Computed values

Compound  Case  Theory  Remark  Result
dimerized Si(100)-(2×1) with one terminal Si-F bond per dimer atom  etch step (*Si)2(*SiF)SiF + ClF(g) → (*Si)2SiF2 + *SiClF (ClF breaking the Si-Si dimer bond), cell area 1.18 nm²  r2SCAN+rVV10  so low a frequency is only rough  lower limit on the imaginary-mode frequency ν$_i$ at the saddle point 70 cm⁻¹
α-cristobalite SiO2(101) with 4.9 single silanols per nm²  reaction O-SnBr3* + NH3 → O-SnBr2(NH2)* + HBr (co-reactant's ligand exchange; following O-H* + SnBr4 → O-SnBr3* + HBr; the grafted Sn is bonded to one O of the surface), 1.63 nm² cell  r2SCAN+rVV10  so low a frequency is only rough  lower limit on ν$_i$ of the TS imaginary mode 124 cm⁻¹